Within r2SCAN on HSE06 geometries, an O–Al defect pair (O_C–Al_Si) in 4H-silicon carbide (4H polytype, charge 0, spin 1/2, on the hexagonal site of C and the quasi-cubic site of Si, about C1 symmetry, nucleus: C with 4 Si at 1.87 to 1.89 Å, 4.6 Å from the atom with the most spin) (remark: in a test radical the isotropic part was over 25% off the all-electron value) is found to have an A_iso(¹³C) of 21.0 MHz and a ¹³C anisotropic hyperfine parameter b (A∥ = a + 2b) of 1.61 MHz.

Within r2SCAN on HSE06 geometries, a N–Al defect pair (N_C–Al_C) in diamond (carbon) (charge +1, spin 1/2, about Cs symmetry, nucleus: C with 3 C at 1.49 to 1.51 Å and 1 Al at 1.79 Å, with the most spin, mean of 2 alike) (remark: probably depends on the cell's size; in a test radical the isotropic part was over 25% off the all-electron value) is found to have an A_iso(¹³C) of 19.7 MHz and a ¹³C anisotropic hyperfine parameter b (A∥ = a + 2b) of 16.4 MHz.